First-principles data

When La3SbI3 (I4_132, no. 214) is calculated with r2SCAN+rVV10, the enthalpy of formation is -1.54 eV/atom.

We ran DFT-r2SCAN on GaGeO3 (P-31m) and found that its enthalpy of formation is -1.82 eV/atom.

We ran DFT-HSE06 on NbFeBa4O8 (P2_1/c, no. 14) and found that its enthalpy of formation is -2.72 eV/atom.

When NiThSi (I4_1md, no. 109) is calculated with DFT-r2SCAN, the enthalpy of formation is -0.83 eV/atom.

We ran DFT-PBEsol on V3Zn (Cmmm) and found that its enthalpy of formation is -0.02 eV/atom.

When Al17O21N3 (P1, no. 1) is calculated with DFT-r2SCAN, the enthalpy of formation is -3.01 eV/atom.

We ran r2SCAN+rVV10 on InNi2Y2 (P4/mbm, no. 127) and found that its enthalpy of formation is -0.50 eV/atom.

When CaBeO2 (P3121) is calculated with DFT-r2SCAN, the enthalpy of formation is -3.06 eV/atom.

We ran DFT-r2SCAN on LiLa2ReO6 (P21/c) and found that its enthalpy of formation is -2.86 eV/atom.

We ran r2SCAN+D4 on ScAsTe (Pnma, no. 62) and found that its enthalpy of formation is -1.13 eV/atom.

When FeNdSi (P4/nmm, no. 129) is calculated with DFT-PBEsol, the enthalpy of formation is -0.62 eV/atom.

When FeNa2KO3 (Pnma, no. 62) is calculated with r2SCAN+U, the enthalpy of formation is -1.70 eV/atom.